Computed values

A pair of substitutional chlorine (replacing molybdenum) and interstitial oxygen atoms in Mo (molybdenum) in Im3̄m, cubic (108-site supercell, pair distance 2.36 Å, no shared host neighbors, O coordinated to 5 Mo) was studied in r²SCAN, where its relaxation volume change ΔV_rel on pairing equals -2.0 Å^3, its maximum host-atom displacement equals 0.22 angstrom, its Bader charge on Cl equals -0.78 e, its minimum Cl-Mo distance equals 2.35 angstrom, its off-center displacement of Cl equals 0.97 angstrom and its Bader charge on O equals -1.20 e. Within r²SCAN, a pair of substitutional aluminum (replacing ruthenium) and interstitial boron atoms in Ru (ruthenium metal) in P6₃/mmc, hexagonal (96-site supercell, pair separation 3.31 Å, 3 common host neighbors, B coordinated by 6 Ru) is found to have a relaxation volume change ΔV_rel on pairing of -0.2 Å^3, a maximum host-atom displacement of 0.13 angstrom, a Bader charge on Al of 2.00 e, a minimum Al-Ru distance of 2.65 angstrom, an off-center displacement of Al of 0.02 angstrom and a Bader charge on B of -0.04 e. Within r²SCAN, the C-O pair (interstitial C and interstitial O) in Co in Fm-3m (108-site supercell, 2.58 Å apart, sharing 2 host neighbours, C beside 6 Co, O beside 6 Co, antiparallel moments) is found to have a relaxation volume change ΔV_rel on pairing of 0.2 Å^3, a maximum host-atom displacement of 0.22 angstrom, a Bader charge on C of -0.95 e, a minimum C-Co distance of 1.85 angstrom, a Bader charge on O of -1.15 e and a minimum O-Co distance of 1.91 angstrom.